{"formula": "heterostructure of monolayer ZrS2 on polar monolayer CuGaP2Se6", "case": "√3×√3-on-1×1 stacking rotated by 30°, strain put on the polar layer, its polarization switched from pointing away from ZrS2 to pointing toward it", "xc": "HSE06 on r2SCAN+rVV10 geometries", "remark": "not checked against measurements", "change in the ZrS2 valence band edge measured from the polar layer's valence band edge [eV]": -0.311, "change in conduction band alignment (CBM of ZrS2 referenced to the polar layer's CBM) [eV]": -0.335, "relative electrostatic potential shift ΔV_avg (ZrS2 atomic-site average minus polar-layer atomic-site average) [V]": 0.322}